DFT results

C at an interstitial site near the interface between (001)-oriented silicon and its SiO2 overlayer in model 2, Δz = 1.3 Å into Si from interface 1, 3 Si bonded in the +1 state, 3 Si in the -2 state by TASK (remark: one site in one model; one charge is only metastable; the same calculation in HSE06 missed its lab check) -> thermodynamic charge-state transition energy (0/-1) from the top of the silicon valence band 1.16 eV